Computed values

LAK on r²SCAN geometries gives a Ga atom (bonded to 4 O; 2.57 Å from the defect) at interstitial H (charge +1; as a hydroxyl; nearest metals Ga at 2.4 Å, Ga at 2.6 Å, In at 2.6 Å, Zn at 2.8 Å and In at 3.3 Å) in amorphous In-Ga-Zn oxide (In:Ga:Zn = 1:4:1) (remark: such values missed their lab check; a learned potential made the glass; includes a lasting rearrangement of the glass) a ⁷¹Ga NMR quadrupolar coupling parameter C_Q of -13.1 MHz.

LAK on r²SCAN geometries gives a Ga atom (bonded to 5 O; 3.51 Å from the defect) at an O vacancy holding one H (charge -1; as H on metal; the missing O was bonded to 3 Ga; nearest metals Ga at 1.6 Å, Ga at 1.7 Å, Ga at 2.1 Å, Ga at 3.2 Å and Ga at 3.6 Å) in gallium zinc oxide (amorphous, 5 Ga per 1 Zn) (remark: such values missed their lab check; a learned potential made the glass; metals trap two of the electrons) a ⁷¹Ga NMR quadrupolar coupling parameter C_Q of 22.2 MHz.